According to DFT-PBEsol, Cs2SrF4 (space group I4/mmm) (under biaxial strain of +1% in the (001) plane) has a computed lowest direct bandgap of 5.714 eV.

According to evGW@r²SCAN, LiSc2NbO6 (space group R3) has a computed lowest direct bandgap of 6.582 eV.

At the DFT-r2SCAN level, Ge4S2SeTe (space group Cm) (remark: doubtful: it relaxed to a cell whose proportions differ from the given one's by over 8%) shows an effective mass of electrons of 0.22 mₑ.

At the DFT-HSE06 level, Ru4Zn2AlGe (space group P4/mmm) shows a computed E_gap of 0.0 eV.